GGA-PBE predicts that C3Nb2SiTa2 (R3m, #160) has an atomic volume of 13 Å3/atom.